an O vacancy with added H and F near the a-SiO$_{2}$/a-InGaZnO$_{4}$ interface (z = 0.8 Å into amorphous InGaZnO$_{4}$, with z = 0 at interface 1) was studied in HISS (remark: one site in one model; a lower structure may be missing; not checked against measurements), where its passivation reaction energy (negative if exothermic) exchanging atoms with H$_{2}$ molecules and F$_{2}$ molecules, Fermi level at mid-gap of amorphous InGaZnO$_{4}$ equals -5.06 eV and its passivation reaction energy (negative if exothermic) from HF (Fermi level at mid-gap of amorphous InGaZnO4) equals -2.02 eV.